DFT-LDA run on ordered GaSe0.5S0.5 (R3m), neutral sulfur vacancy (V_S), pure-element reservoirs, 28-atom supercell (remark: doubtful: it includes the strain energy of another functional's geometry) finished: formation energy = 3.3 eV